DFT results

MnAlSi [I4mm] was studied in r²SCAN, where its static dielectric constant ε0 equals 41.1. Ag(O2)F [C222_1, #20] was studied in r²SCAN and HSE06, where its highest LO frequency of the IR-active modes equals 1329 1/cm. Within HSE06, CrTi6O12 [P-1, #2] is found to have an electronic part of the relative permittivity (εel) of 6.25, a n of 2.50, a Δn of 0.140, a R (below Eg) of 0.184 and an electronic polarizability of 29.1 Å³ per formula unit. Within r²SCAN, Ca2Pd3O8 [R-3m, #166] (at 300 K) is found to have a third-order force as a percentage of the second-order force for classical thermal displacements of 14, a Γ_4ph as a percentage of Γ_total for heat-carrying phonons of 3 and a percentage contribution of tunneling to thermal conductivity of 1. In2Se3 [R-3c] (at 600 K) was studied in r²SCAN+rVV10, where its a-axis phonon thermal conductivity κph equals 1.1 W/m·K, its lattice thermal conductivity along the b axis equals 1.1 W/m·K and its κL,c equals 1.2 W/m·K. ferrous iodide [C2/m, #12] was studied in r²SCAN+U+rVV10 and HSE06, where its static dielectric constant ε0 equals 8.2. actinium tribromide [P6_3/m, #176] was studied in r²SCAN+rVV10, where its highest phonon frequency ω_max equals 164 1/cm, its highest longitudinal-optic mode frequency at the Brillouin zone centre equals 164 1/cm, its average phonon frequency ⟨ω⟩ equals 101 1/cm, its ΘD from the first moment of the phonon DOS equals 194 K, its widest gap in the phonon density of states equals 0 1/cm and its zero-point energy (ZPE) equals 18.8 meV per atom. Within r²SCAN+SOC, positive charge carriers (holes) in Ag3Hg2In3Te8 [P-4, #81] (remark: The undoped crystal's own electrons and holes change the coefficient by 10 μV/K or more up to 10¹⁸ per cm³ at 300 K, up to 10¹⁹ at 600 K and up to 10¹⁹ at 900 K, and the second set's often at heavier doping and lower temperature too. Those values, of which some even have their sign reversed, hang on the gap, and on giving electrons and holes the same relaxation time. r2SCAN usually makes a gap too narrow. HSE06 gives these bands a gap of 0.48 eV) is found to have a 600 K Seebeck coefficient when doped to 1e+18 carriers per cubic centimeter of -61 uV/K, a 600 K Seebeck coefficient when doped to 1e+19 carriers per cubic centimeter of 241 uV/K, a 600 K Seebeck coefficient when doped to 1e+20 carriers per cubic centimeter of 165 uV/K and a 600 K Seebeck coefficient when doped to 1e+21 carriers per cubic centimeter of 57 uV/K. Within r²SCAN+SOC, conduction-band electrons in BaSnS3 [Pnma, #62] (remark: The undoped crystal's own electrons and holes change the coefficient by 10 μV/K or more up to 10¹⁸ per cm³ at 900 K, and the second set's often at heavier doping and lower temperature too. Those values hang on the gap, and on giving electrons and holes the same relaxation time. r2SCAN usually makes a gap too narrow. HSE06 gives these bands a gap of 1.68 eV) is found to have a 600 K Seebeck coefficient when doped to 1e+18 carriers per cubic centimeter of -624 uV/K, a 600 K Seebeck coefficient when doped to 1e+19 carriers per cubic centimeter of -426 uV/K, a 600 K Seebeck coefficient when doped to 1e+20 carriers per cubic centimeter of -230 uV/K and a 600 K Seebeck coefficient when doped to 1e+21 carriers per cubic centimeter of -59 uV/K. Conduction-band electrons in CdZn2O3 [Cc, #9] was studied in r²SCAN+SOC (remark: The undoped crystal's own electrons and holes change the coefficient by 10 μV/K or more up to 10¹⁸ per cm³ at 900 K, and the second set's often at heavier doping and lower temperature too. Those values hang on the gap, and on giving electrons and holes the same relaxation time. r2SCAN usually makes a gap too narrow. HSE06 gives these bands a gap of 1.72 eV), where its peak relaxation-time-normalized power factor at 300 K equals 1.3 ×10¹⁰ W/(m K² s), its peak relaxation-time-normalized power factor at 600 K equals 3.8 ×10¹⁰ W/(m K² s) and its peak relaxation-time-normalized power factor at 900 K equals 7.1 ×10¹⁰ W/(m K² s). Positive charge carriers (holes) in HgGeS [Pmmn, #59] was studied in r²SCAN+SOC (remark: The undoped crystal's own electrons and holes change the coefficient by 10 μV/K or more up to 10²⁰ per cm³ at 300 K, up to 10²⁰ at 600 K and up to 10²⁰ at 900 K, and the second set's often at heavier doping and lower temperature too. Those values, of which some even have their sign reversed, hang on the overlap, and on giving electrons and holes the same relaxation time. r2SCAN can close a real gap. HSE06 gives these bands no gap), where its peak relaxation-time-normalized power factor at 300 K equals 4.0 ×10¹⁰ W/(m K² s), its peak relaxation-time-normalized power factor at 600 K equals 12 ×10¹⁰ W/(m K² s) and its peak relaxation-time-normalized power factor at 900 K equals 18 ×10¹⁰ W/(m K² s). Within r²SCAN, Sr2HfO4 [P4_2/ncm, #138] is found to have a distance between the nearest hafnium and oxygen atoms of 2.06 Å and a distance between the nearest strontium and oxygen atoms of 2.41 Å. Dy2NiAs2 [P6_3/mmc, #194] was studied in r²SCAN+SOC (remark: The undoped crystal's own electrons and holes change the coefficient by 10 μV/K or more up to 10²¹ per cm³ at 300 K, up to 10²¹ at 600 K and up to 10²¹ at 900 K, and the second set's often at heavier doping and lower temperature too. Those values, of which some even have their sign reversed, hang on the overlap, and on giving electrons and holes the same relaxation time. r2SCAN can close a real gap. In the DFT code and without spin-orbit coupling, HSE06 gives these bands no gap), where its ratio of electrical conductivity to relaxation time at 300 K without doping equals 87 ×10¹⁸ per Ω m s, its ratio of electrical conductivity to relaxation time at 600 K without doping equals 91 ×10¹⁸ per Ω m s and its ratio of electrical conductivity to relaxation time at 900 K without doping equals 95 ×10¹⁸ per Ω m s. Within r²SCAN, Sr3Ga4O9 [P-1, #2] (at 300 K) is found to have a median mean free path of heat-carrying phonons of 27 nm, a median velocity of the phonons responsible for heat conduction of 2.6 km/s and a median lifetime of heat-carrying phonons of 9.5 ps. Ba3MnTi2O9 [P63mc] (at 600 K) was studied in r²SCAN+U, where its lattice thermal conductivity equals 2.7 W/m·K, its κL (isotopically pure) equals 2.7 W/m·K, its lattice thermal conductivity at a grain size of 100 nm equals 2.3 W/m·K, its phonon thermal diffusivity Dph equals 0.92 mm²/s, its CV/V equals 2.98 MJ/(m³ K) and its heat-capacity-weighted anharmonic phonon linewidth as a percentage of frequency equals 4.5. Within r²SCAN, LaY3O6 [Ia-3, #206] is found to have a highest LO frequency of the IR-active modes of 605 1/cm. Within r²SCAN, Ho2Te4O11 [C2/c, #15] (remark: without LO-TO splitting) is found to have a highest Γ-point phonon frequency of 792 1/cm. NbFeRuAl [F-43m, #216] was studied in r²SCAN (remark: may be too low, without LO-TO splitting), where its highest phonon frequency ω_max equals 386 1/cm. Within r²SCAN+SOC, positive charge carriers (holes) in ZnInAlTe3Se [P1, #1] is found to have a peak τ-scaled power factor σS²/τ at 300 K under the constraint abs(S) ≥ 100 μV K⁻¹ of 4.4 ×10¹⁰ W/(m K² s) and a peak τ-scaled power factor σS²/τ at 600 K under the constraint abs(S) ≥ 100 μV K⁻¹ of 32 ×10¹⁰ W/(m K² s). Within r²SCAN+SOC, Zn2TeSe [Cm] is found to have a ratio of electrical conductivity to relaxation time at 900 K without doping of 0.00041 ×10¹⁸ per Ω m s. SrTiSi3O9 [P-6c2, #188] (at 300 K) was studied in r²SCAN, where its 50% thermal conductivity accumulation frequency at 100 nm grain size equals 114 1/cm and its 90% thermal conductivity accumulation frequency at 100 nm grain size equals 391 1/cm. Ca2AlSbO6 [P2_1/c, #14] was studied in r²SCAN, where its average vibrational frequency of the calcium atoms equals 220 1/cm, its average vibrational frequency of the aluminum atoms equals 389 1/cm, its average vibrational frequency of the antimony atoms equals 257 1/cm and its average vibrational frequency of the oxygen atoms equals 448 1/cm. The Al 2p3/2 XPS peak of AgAlSi2O6 [C2/c, #15] was studied in HSE06, where its binding energy relative to the valence band maximum equals 72.00 eV. Electrons in SnSO4 [Pnma] was studied in r²SCAN+SOC, where its peak τ-scaled power factor σS²/τ at 300 K under the constraint abs(S) ≥ 100 μV K⁻¹ equals 8.9 ×10¹⁰ W/(m K² s). Within r²SCAN+rVV10, chalcopyrite CdGeAs2 [I-42d] (at 600 K) is found to have a third-order force as a percentage of the second-order force for classical thermal displacements of 26, a Γ_4ph as a percentage of Γ_total for heat-carrying phonons of 25 and a percentage contribution of tunneling to thermal conductivity of 5. beta-cobalt oxide hydroxide was studied in r²SCAN+U, where its formation enthalpy equals -1.19 eV per atom. GaAl2Sb3 [Cc, #9] was studied in r²SCAN+rVV10, where its F_vib(50 K) equals 33 meV per atom, its F_vib(100 K) equals 29 meV per atom, its F_vib(200 K) equals 9 meV per atom, its F_vib(298 K) equals -22 meV per atom, its F_vib(600 K) equals -157 meV per atom and its F_vib(1000 K) equals -396 meV per atom. Mg6CdZnO8 [P4/mmm, #123] (at 600 K) was studied in r²SCAN, where its frequency at which the normalised accumulated lattice thermal conductivity reaches 50% equals 65 1/cm and its frequency at which the normalised accumulated lattice thermal conductivity reaches 90% equals 295 1/cm. Within r²SCAN, Sc3GaO6 [R-3] is found to have a combined compliance S11 + S12 (0 K) of 3.50 1/TPa, an elastic compliance constant s13 at T = 0 K of -1.86 1/TPa and an elastic compliance constant s33 at T = 0 K of 5.85 1/TPa. SrCr4Se8 [R-3m] (at 600 K) was studied in r²SCAN+rVV10 (remark: metallic, and in good metals electrons carry most of the heat; the lattice part leaves out scattering by electrons, so may be too high), where its lattice thermal conductivity along the a axis within a single 100 nm grain equals 1.4 W/m·K, its lattice thermal conductivity along the b axis within a single 100 nm grain equals 1.4 W/m·K and its lattice thermal conductivity κL of an individual 100 nm crystallite along the c axis equals 0.42 W/m·K. Within r²SCAN, Na2ZnGe2S6 [Cc, #9] is found to have an effective LO phonon energy ħω_LO of 29 meV. Within r²SCAN, Ag2CdO4 [I4_1/a, #88] (remark: without LO-TO splitting) is found to have a highest Γ-point phonon frequency of 612 1/cm.